Computed values

r2SCAN meta-GGA run on B4 ZnO, native zinc interstitial complexed with a nitrogen atom occupying an oxygen lattice site (Zn_{i}–N_{O}), defect charge of +1 finished: average partial charge from Bader analysis of 2 zinc atoms 2.9 Å away from the defect center = 1.23 e, QTAIM charge of a single Zn atom 3.0 Å away from the defect centre = 1.25 e, QTAIM charge of a single O atom 3.3 Å away from the defect centre = -1.29 e, QTAIM charge of a single O atom 3.6 Å away from the defect centre = -1.30 e, average partial charge from Bader analysis of 2 zinc atoms 3.7 Å away from the defect center = 1.27 e, QTAIM charge of a single Zn atom 3.8 Å away from the defect centre = 1.26 e
r2SCAN meta-GGA run on InGaZnO4 [P2/m], interstitial F, Ga and Zn ordered in rows, charge -1, atom: Zn with 5 O at 1.99 to 2.30 Å and 1 F at 2.02 Å, 2.0 Å from the defect finished: ground-state Bader charge of Zn = 1.38 e, Bader charge difference Δq of Zn (defective minus pristine crystal) = 0.05 e
r2SCAN meta-GGA run on single interstitial Zn atom in a-Si4O5N2, q = +1, average of the lowest-energy sites of the cells (remark: a learned potential made the glass; charge or spin leaves the guest in some cells) finished: Bader charge of Zn = 0.92 e, net magnetic moment (spin) = 1 μB